Calculated properties

PBEsol on rescaled r²SCAN geometries run on hexagonal tantalum mononitride [P6̄m2], I at a vacancy trap on the N sublattice, I adjacent to 6 Ta and 8 N, including the cost of creating the N vacancy, relative to gas-phase I2 and pure nitrogen (remark: not checked against measurements; the small cell strains the trapped impurity, raising its energy) finished: energy of solution ΔE_sol (ZPE not included) = 12.07 eV, solution energy including r2SCAN zero-point energy = 12.12 eV
RPBE on r²SCAN geometries run on hexagonal niobium disilicide [P6₂22], interstitial Ru atom (remark: not checked against measurements) finished: solution energy of Ru relative to bulk Ru = 2.37 eV